Computed values

clean Co(0001) surface, surface Co atom (bonded to H and 9 Co; level with the adsorbate-free surface's top heavy atom; one of 2 alike) beside reacted BuSH (split into C4H9S (on Co) and H (on Co)), coverage 1.19 per nm² / RPBE ΔSCF on r2SCAN+rVV10 geometries (remark: its lab check passed, but had no case like this; other products may be lower; about the mean of a spin-split line) / Co 2p3/2 binding energy shift relative to the substrate peak -0.10 eV
clean Si-Co-Si trilayer-terminated CoSi2(111), Co atom (bonded to 3 C and N, and to Si of the surface) of intact adsorbed Co(CO)3(NO), coverage 0.91 per nm² / r2SCAN ΔSCF on r2SCAN+rVV10 geometries (remark: not checked against measurements; at best metastable, as a reacted form is lower; less sure for a transition metal in a compound) / Co 2p3/2 binding energy plus the adsorbate-free surface's work function, minus the 2p3/2 binding energy of Co bonded to N and 3 C in gas-phase Co(CO)3(NO) -2.63 eV / initial-state part of the Co 2p3/2 shift (relative to Co bonded to N and 3 C in gaseous Co(CO)3(NO), after adding the adsorbate-free surface's work function) 0.03 eV / final-state (screening) part of the Co 2p3/2 shift (relative to Co bonded to N and 3 C in gaseous Co(CO)3(NO), after adding the adsorbate-free surface's work function) -2.66 eV